Within harmonic transition-state theory on r2SCAN+rVV10//rev-vdW-DF2, the reaction Ir(CH2CHCHCH2)(Cp)* → Ir(cyclo[CCHCHCHCH])(CH2CHCHCH2)* + H* on Ir(211) precovered with 7.7 NH per nm² (1.82 nm² cell) (remark: the same calculation in rev-vdW-DF2 missed its lab check on clean surfaces' barriers; may be too fast, as any rise to the separated fragments isn't counted) is found to have a log10 of the forward rate coefficient in s⁻¹ at 200 °C of 2.1, a log10 of the forward rate coefficient in s⁻¹ at 300 °C of 3.9 and a log10 of the forward rate coefficient in s⁻¹ at 400 °C of 5.3.

the reaction Ru(cymene)(tmm)* → Ru(cyclo[C(C(CH3)2)CHCHC(CH3)CHCH])(tmm)* + H* on Ru(0001) precovered with 10.1 H per nm² (1.59 nm² cell, cymene: p-cymene, tmm: trimethylenemethane) was studied in harmonic transition-state theory on rev-vdW-DF2 (remark: this method missed its lab check on clean surfaces' barriers; the search may have missed a lower arrangement of the layer; may be too fast, as any rise to the separated fragments isn't counted), where its log10 of the forward rate coefficient in s⁻¹ at 200 °C equals 11.8, its log10 of the forward rate coefficient in s⁻¹ at 300 °C equals 12.0 and its log10 of the forward rate coefficient in s⁻¹ at 400 °C equals 12.1.

the reaction Nb(Cp)* → Nb(cyclo[CCHCHCHCH])* + H* on Si-terminated NbSi2(10-12) precovered with 15.6 Si per nm² (1.53 nm² cell) was studied in harmonic transition-state theory on rev-vdW-DF2 (remark: this method missed its lab check on clean surfaces' barriers; the surface itself rearranges; the layer rearranges into a lower form than its reference; an adsorbed state may be short-lived; the layer has a lower arrangement that the search missed; the saddle has no imaginary mode on a rigid slab; counts from the reactant's rearranged layer; the layer is metastable; the barrier may be too low, as DFT didn't follow the whole path; the saddle is mainly another motion than the bond's breaking; may be too fast, as any rise to the separated fragments isn't counted), where its log10 of the forward rate coefficient in s⁻¹ at 200 °C equals -3.5, its log10 of the forward rate coefficient in s⁻¹ at 300 °C equals -0.8 and its log10 of the forward rate coefficient in s⁻¹ at 400 °C equals 1.2.

Within harmonic transition-state theory on rev-vdW-DF2, the reaction Zr(N(CH3)2)3(Cp)* + H* → Zr(N(CH3)2)3* + CpH* on Si-terminated ZrSi2(021) (axes c < a < b) (remark: this method missed its lab check on barriers; a much lower path may exist; only an estimate, as no saddle converged) is found to have a log10 of the forward rate coefficient in s⁻¹ per surface site at 200 °C, for unit coverages of the reactants of -4.9, a log10 of the forward rate coefficient in s⁻¹ per surface site at 300 °C, for unit coverages of the reactants of -1.4, a log10 of the forward rate coefficient in s⁻¹ per surface site at 400 °C, for unit coverages of the reactants of 1.0 and a log10 of the reverse rate coefficient in s⁻¹ per surface site at 300 °C, for unit coverages of the reacting species of -4.9.